First-principles data

Compound & Symmetry & Theory & Remark & Maximum phonon frequency without non-analytical term correction (NAC) [cm-1] & Zero-point vibrational energy (ZPVE) [eV/atom] & Phonon entropy at 298 K per mole of formula units [J/(mol K)] \\
\hline
Al$_{12}$W & Im$\bar{3}$, cubic & rev-vdW-DF2 & - & 360 & 0.041 & 343.0 \\
RhZn & Pm-3m & rev-vdW-DF2 & - & 247 & 0.030 & 67.0 \\
I$_{3}$Pt & C2/c, monoclinic & rev-vdW-DF2 & - & 179 & 0.018 & 193.7 \\
Cu$_{5}$Zn$_{8}$ & I$\bar{4}$3m, cubic & rev-vdW-DF2 & - & 242 & 0.026 & 488.1 \\
C15 HfZn$_{2}$ & Fd$\bar{3}$m, cubic & rev-vdW-DF2 & - & 277 & 0.024 & 117.3 \\
γ-CMo & P$\bar{6}$m2, hexagonal & rev-vdW-DF2 & - & 723 & 0.081 & 27.1 \\
MoF5 & C2/m & rev-vdW-DF2 & has imaginary modes; open d shells are described poorly without a U & 757 & 0.055 & 165.4 \\
beta-brass (CuZn) & Pm-3m & rev-vdW-DF2 & has imaginary modes & 222 & 0.026 & 76.6 \\